With r²SCAN+rVV10, we obtain for the band of the Si-O stretch of OH bonded to Si (mixed with the antisymmetric Si-O stretch of OH bonded to Si; bend of OH bonded to Si; the higher in wavenumber of 2 such; one mode per cell) on amorphous SiO2 with 4.1 OH per nm² (1.5 nm² cell) (remark: such values missed their lab check in r2SCAN+rVV10; one small patch, and a learned potential made the glass) a vibrational frequency in the harmonic approximation of 1063 1/cm and a harmonic wavenumber ν̃ of the deuterated analogue (D instead of H) of 1029 1/cm.